Computed values

According to PBEsol, Be-doped rock-salt CaO (8 Be replacing Ca in 16 formula units) (one special quasirandom structure, stress-free) (remark: not checked against measurements; the rock-salt cell is probably only metastable; the rock-salt cell is partly reconstructed) has an energy relative to 0.5 rock-salt CaO + 0.5 wurtzite BeO of 363.8 meV per formula unit.